Calculated properties

formula, theory, remark, "r‡(B–B), breaking bond [Å]", net adsorbate charge at the transition state from Bader analysis [e], ΔE_ZPE‡ for the forward reaction [eV]
the reaction BBB* → B2* + B* on Ni/Si-terminated NiSi(111), rev-vdW-DF2, "the saddle has no imaginary mode on a rigid slab; the barrier may be too low, as DFT didn't follow the whole path", 2.44, -3.20, -0.03
B2* ⟶ 2 B* on RuAl(100) with Al termination, rev-vdW-DF2, the saddle has no imaginary mode on a rigid slab, 2.58, -3.47, -0.06